DFT results

## NbMoS4 (space group P-3m1, #164), biaxially strained by +1.6% in the (0001) plane, cell otherwise fixed
r2SCAN+D3(BJ) results
remark: doubtful: the average over energy may be far from the value at the Fermi level itself, and can even change the other way
average DOS within approximately ±0.4 eV of the Fermi level: 0.348 states/eV per atom

## Zn2SeTe (space group P2/m), on the lattice of Mn2SeTe
PBE results
remark: doubtful
average DOS within approximately ±0.4 eV of the Fermi level: 0.345 states/eV per atom

## TiTaWAl9 (space group Fmm2, #42)
revTPSS results
average DOS within approximately ±0.4 eV of the Fermi level: 0.239 states/eV per atom

## Zn3O4 (space group Fd-3m)
PBE results
average DOS within approximately ±0.4 eV of the Fermi level: 0.814 states/eV per atom

## Co2AgPd (space group P2/m, #10), spin polarization neglected
PBE results
average DOS within approximately ±0.4 eV of the Fermi level: 2.087 states/eV per atom

## ZrMo3Fe3Sn6 (space group Cmm2)
AM05 results
average DOS within approximately ±0.4 eV of the Fermi level: 0.726 states/eV per atom
electron spin polarization in an energy window around EF: -26.76 %
highest spin moment of any atom: 2.427 Bohr magnetons

## RuPdSn8 (space group I-4c2, #120)
PBEsol results
average DOS within approximately ±0.4 eV of the Fermi level: 0.448 states/eV per atom

## Re2SSe3 (space group P3m1, #156)
PBE results
average DOS within approximately ±0.4 eV of the Fermi level: 0.699 states/eV per atom

## La5AgPb3 (space group P6_3/mcm, #193), +1.6% (10-10) biaxial strain
PBE results
remark: doubtful
average DOS within approximately ±0.4 eV of the Fermi level: 1.014 states/eV per atom

## CuNi2O4 (space group Fd-3m, #227), -0.8% (001) biaxial strain
PW91 results
remark: doubtful
average DOS within approximately ±0.4 eV of the Fermi level: 0.548 states/eV per atom

## Ni8GeSi7 (space group Pm, #6), uniaxial strain ∥ [001]: +3.6%
LDA results
average DOS within approximately ±0.4 eV of the Fermi level: 0.323 states/eV per atom

## SnSi7 (space group P21/m), +1.6% uniaxial strain along [001], other dimensions held
GFN1-xTB (tight binding) results
average DOS within approximately ±0.4 eV of the Fermi level: 0.131 states/eV per atom
total energy per atom referenced to zero strain: 2.651 meV/atom
uniaxial stress (tension positive): 2.236 GPa